Simulation summary

PBEsol run on MgCdSSe in R3m, +2.25% uniaxial strain along [11-20] finished: c-axis length = 20.17 Å, mass per unit volume = 4.033 g/cm³, average nearest-neighbour interatomic distance = 2.495 Å, min. S–1NN distance = 2.441 Å, maximum distance from S to its first-shell neighbors = 2.551 Å, average transverse strain = -0.834 %